Computed values

gaseous Ga(OH2)⁻, triplet, in loosely held pieces, anion of: aquagallium by B2GP-PLYP-D3(BJ)//ωB97X-D3(BJ) (remark: the singlet is spin-contaminated, so the true gap is probably about twice this) -> electronic energy of the singlet relative to the triplet 0.16 eV
Mo5As4 (space group I4/m), r2SCAN structure by r2SCAN + Boltzmann transport with a constant relaxation time (remark: this method missed its lab check on Hall coefficients for a constant mean free path; a component's sign depends on the scattering that is assumed; so anisotropic that a polycrystal's value can lie far from the mean) -> ordinary weak-field Hall coefficient at 295 K (negative if electron-like) (field along a) -3.80 ×10⁻¹⁰ m³/C, ordinary weak-field Hall coefficient at 295 K (negative if electron-like) (field along c) -0.835 ×10⁻¹⁰ m³/C, ordinary weak-field Hall coefficient at 295 K (negative if electron-like) (averaged over directions) -2.81 ×10⁻¹⁰ m³/C
non-crystalline In-Zn oxide of metal composition In:Zn = 1:2, O atom (bonded to 3 In and 1 Zn; 2.94 Å from the defect) at an O vacancy holding two H (charge +2; as one H on metal and a hydroxyl; the missing O was bonded to 2 In and 2 Zn; nearest metals Zn at 1.9 Å, In at 2.0 Å, In at 2.3 Å, Zn at 3.0 Å and Zn at 3.5 Å) by DFT-r2SCAN (remark: such values missed their lab check; a learned potential made the glass) -> quadrupole coupling C_Q of ¹⁷O 2.21 MHz, field-gradient asymmetry η 0.87
monoclinic (P21/c) ZrO2 with Gd on 6.25% of the cation sites and compensating vacancies on 1.56% of the O sites, clamped to the polar phase's (001) plane at -2% biaxial strain, in its own lowest orientation, one quasi-random Zr30Gd2O63 cell by r2SCAN+rVV10 (remark: not checked against measurements) -> mean static permittivity (at fixed strain) 18.6, static permittivity normal to the film (at fixed strain, with its long axis along the film's normal and its twofold axis in the film's plane) 16.1, mean optical permittivity 4.83, lowest principal static permittivity (at fixed strain) 15.9, middle principal static permittivity (at fixed strain) 19.3, highest principal static permittivity (at fixed strain) 20.4
pristine Al(111) surface, reaction MoCl4* → MoCl3* + Cl* (further dissociation; following MoCl5 → MoCl4* + Cl*; the grafted Mo is bonded to four Al of the surface), cell cross-section 1.10 nm² parallel to the surface by RPBE//r2SCAN+rVV10 (remark: not checked against measurements; other bonds change too) -> reaction energy 0.37 eV
In-Ga-Zn oxide (amorphous, 1:4:1 metal atomic ratio), In atom (neighbours O at 2.08, 2.10, 2.12, 2.18, 2.21 and 2.51 Å; nearest metal Ga at 2.80 Å; 2.24 Å from the defect) at an O vacancy (charge +1; the missing O was bonded to 1 In and 2 Ga; nearest metals Ga at 1.5 Å, Ga at 1.8 Å, In at 2.2 Å, Ga at 3.4 Å and In at 3.4 Å) by DFT-r2SCAN (remark: not checked against measurements; a learned potential made the glass; this method's Ga and In couplings were 30 to 70% too small in two measured radicals; the isotropic part lacks core polarization; this form is never the stable one in HSE06) -> isotropic ¹¹⁵In hyperfine coupling -42.9 MHz, principal ¹¹⁵In hyperfine value (smallest in size) -41.9 MHz, principal ¹¹⁵In hyperfine value (middle in size) -42.6 MHz, principal ¹¹⁵In hyperfine value (largest in size) -44.2 MHz
CuAl2 (copper dialuminide) (space group I4/mcm, no. 140), C interstitial, θ-phase supercell with 96 lattice sites by DFT-r2SCAN -> highest principal value of the elastic dipole tensor 7 eV
perovskite BaTiO3 with 3 Ti replaced by Sn in a supercell of 8 formula units, a single stress-free quasirandom cell with Cm symmetry, pseudocubic lattice constants a ≤ b ≤ c by r2SCAN+rVV10 (remark: not checked against measurements; includes local shifts around the defects) -> mean polar displacement of Ti along a 0.048 Å, mean polar displacement of Ti along b 0.104 Å, mean polar displacement of Ti along c 0.104 Å, ionic polarization from formal charges 13.6 μC/cm²
zincblende boron arsenide, Cu substitutional on B, defect charge -2, concentration 1e20 cm⁻³, carrier-phonon scattering not included by PBEsol (partly with r2SCAN force constants) + T-matrix and Boltzmann transport (remark: the same calculation in r2SCAN missed its lab check on dopants that give free carriers) -> lattice thermal conductivity at 300 K (with only the defect's mass change) 275 W/(m K), lattice thermal conductivity at 300 K (with only the defect's force-constant change) 185 W/(m K)
CH3NCH(ads) on TiN(100) with N/Ti termination by r2SCAN+rVV10//rev-vdW-DF2 (remark: the same calculation in rev-vdW-DF2 missed its lab check) -> formation energy (against CH4(g), NH3(g) and H2(g)) 2.72 eV
hydroxyl-covered monoclinic HfO2(-111) with OH densities of 2.3 nm⁻² (terminal) and 2.3 nm⁻² (bridging), N atom (in C4H12HfN2; bonded to 2 C and Hf, and to Hf of the surface) of the adsorbed product of the step O-H* + O-Hf(NMe2)3* → (O)2Hf(NMe2)2* + HNMe2 (earlier: Hf(NMe2)4 binds at O-H and loses NMe2 as HNMe2), at a coverage of 0.76/nm² by r2SCAN on r2SCAN+rVV10 geometries (remark: the product may have lower forms) -> Bader charge of N (ground state) -1.29 e, Bader charge of N (with the core hole, counting its charge) -1.21 e, adsorbate's gain of Bader electrons with the core hole (which overstates the charge transfer) 0.25
gas-phase dissociation SiMe(NHMe) → Si(NHMe) + CH3 by r2SCAN-D4//ωB97X-D3(BJ) (remark: not checked against measurements) -> bond dissociation energy at 0 K 2.86 eV